clean Rh(111), surface Rh atom (bonded to 9 Rh, and to C of the adsorbate; 0.1 Å above the adsorbate-free surface's top heavy atom; one of 2 alike) beside intact adsorbed benzotriazole, at a coverage of 1.01/nm² by RPBE ΔSCF on r²SCAN+rVV10 geometries (remark: its lab check passed, but had no case like this) -> Rh 3d5/2 binding energy (referenced to the Fermi level, calibrated to one measured line) 306.92 eV, Rh 3d5/2 chemical shift referenced to the substrate's own Rh 3d5/2 line -0.30 eV